Computed values

Q: What does PBEsol give for LaBiO4 (C2/c) (+1% uniaxial strain along [010])?
A: The energy relative to the unstrained structure is 0.466 meV per atom and the longitudinal stress in uniaxial tension (+) or compression (−) is 1.215 GPa.

Q: What does rev-vdW-DF2 give for tetragonal LiO2Br (P42/ncm) (-1.2% biaxial strain in the (001) plane)?
A: The energy relative to the unstrained structure is 0.660 meV per atom and the avg. in-plane stress (+ = tension) is -0.551 GPa.

Task: estimate the r²SCAN-L result for tetragonal CoFeAl (I4mm).
Answer: near-Fermi-level density of states (DOS, window half-width ≈ 0.2 eV) 0.602 states/eV per atom, Fermi-surface average of vF 3.577 10⁵ m/s, spin polarization ratio near the Fermi energy -35.72 % and largest on-site spin moment 2.287 μ_B

Q: What does HSE06 give for tetragonal TaV7 (I4/mmm) (remark: without LO-TO splitting)?
A: The highest phonon wavenumber at q = 0 (without LO–TO splitting) is 250 1/cm.

Task: estimate the r2SCAN result for tetragonal HfAuMn (I4mm) (remark: not the ground state).
Answer: average volume per atom 17.7 Å3/atom

Q: What does MACE-MPA-0 (machine-learned potential) give for rhombohedral LaMgPO (R-3m)?
A: The isotropic shear modulus μ (Hill approximation) is 48.80 GPa, the aggregate Young's modulus Y (VRH) is 124.5 GPa, the single-crystal elastic constant C11 is 138.1 GPa, the single-crystal elastic constant C12 is 64.23 GPa, the single-crystal elastic constant C13 is 58.90 GPa and the single-crystal elastic constant C33 is 198.1 GPa.

Task: estimate the SevenNet-0 (machine-learned potential) result for tetragonal ZrPt2Sn (P42/mmc) (remark: doubtful: it relaxed to a cell whose proportions differ from the given one's by over 8%).
Answer: minimum optical phonon frequency ω_min at the Γ point (imaginary modes negative) -45.77 1/cm

Task: estimate the LAK result for cubic platinum pernitride (PtN2) (Pa-3) (+1.5% uniaxial strain along [001], other dimensions held) (remark: doubtful).
Answer: hole conductivity effective mass (directional harmonic mean) 0.261 m₀

Q: What does MN12-SX give for monoclinic RbInP (C2/m)?
A: The calculated direct band gap is 0.960 eV.

Q: What does MACE-MPA-0 (machine-learned potential) give for CaY2TiP4 (P2/m) (remark: without LO-TO splitting)?
A: The highest phonon wavenumber at q = 0 (without LO–TO splitting) is 334 1/cm.

Task: estimate the MACE-MPA-0 (machine-learned potential) result for tetragonal Pb2TiTaO6 (P4/mmm).
Answer: average volume per atom 13.3 Å3/atom

Q: What does HSE06 give for orthorhombic Pb2Hg3S4Se (Imm2)?
A: The density ρ is 6.683 g/cm3, the mean distance to the closest neighbouring atom is 2.647 Å, the lattice constant a is 4.356 Å, the unit-cell edge length b is 4.410 Å, the lattice parameter c is 31.64 Å and the average Pb-site bond length (4 nearest neighbors) is 2.864 Å.

Q: What does PBE0 give for tetragonal PbHg3Te4 (I-42m)?
A: The average volume per atom is 38.4 Å3/atom.

Q: What does HSE06 give for rhombohedral CsBiCl6 (R-3m)?
A: The lattice constant a is 7.185 Å, the lattice parameter c is 19.57 Å, the density ρ is 3.157 g/cm3 and the mean distance to the closest neighbouring atom is 2.670 Å.

Task: estimate the HSE06 result for monoclinic Cs3KAg2As2 (Pm).
Answer: polycrystalline transverse sound velocity 1.197 km s⁻¹ and θD from elastic constants 120.8 K

Q: What does PBEsol give for monoclinic potassium tetrachloroplumbate(II) (K2PbCl4) (C2/m) (-0.8% biaxial strain in the (001) plane)?
A: The energy relative to the unstrained structure is 0.586 meV per atom and the avg. in-plane stress (+ = tension) is -0.220 GPa.

Task: estimate the r2SCAN result for Pb4HgSeTe4 (I4/mmm).
Answer: calculated band gap 0.26 eV

Q: What does r²SCAN+rVV10 give for monoclinic methylammonium hexafluorosilicate (C2H12F6N2Si) (C2/c)?
A: The calculated band gap is 7.71 eV.

Q: What does PBEsol give for TiNbAl6 (Cmme) (at 4 GPa)?
A: The average volume per atom is 15.2 Å3/atom.

Task: estimate the PBEsol result for tetragonal CrMnPd6 (P4/mmm).
Answer: ΔEf -0.11 eV/atom

Q: What does SG4 give for tetragonal Pb2Mg2SSe3 (P4mm) (+3% biaxial strain in the (110) plane, other dimensions held)?
A: The hole conductivity effective mass (directional harmonic mean) is 0.258 m₀, the energy relative to the unstrained structure is 16.53 meV per atom and the avg. in-plane stress (+ = tension) is 3.230 GPa.

Task: estimate the r²SCAN+D3(BJ) result for rhombohedral SrPtCl6 (R-3m).
Answer: density ρ 4.011 g/cm3, mean distance to the closest neighbouring atom 2.413 Å, lattice parameter c 7.583 Å and mean first-shell distance ⟨R⟩ for the Cl site 2.323 Å

Task: estimate the PBEsol result for orthorhombic Rh2Pt7 (Fmmm).
Answer: lattice constant a 3.885 Å, unit-cell edge length b 11.66 Å, lattice parameter c 11.68 Å, density ρ 19.73 g/cm3 and mean distance to the closest neighbouring atom 2.718 Å

Task: estimate the PBEsol result for cubic NbMnRuGa (F-43m) (-4.5% biaxial strain in the (001) plane, other dimensions held).
Answer: magnetic moment per atom 0.21 μB/atom